Calculated properties

r²SCAN gives Ag2Al2S3Te (C2) a lattice thermal conductivity along a at 300 K by the Boltzmann equation in r2SCAN of 0.82 W/(m K), a lattice thermal conductivity along b at 300 K by the Boltzmann equation in r2SCAN of 0.72 W/(m K), a lattice thermal conductivity along c at 300 K by the Boltzmann equation in r2SCAN of 0.83 W/(m K), a free path beyond which half of the heat is carried at 300 K by the Boltzmann equation in r2SCAN of 9.1 nm, a mean lattice thermal conductivity with one isotope of each element at 300 K by the Boltzmann equation in r2SCAN of 0.78 W/(m K) and a share of the heat-carrying phonons' scattering that is by four-phonon collisions at 300 K by the Boltzmann equation in r2SCAN of 23.3 %.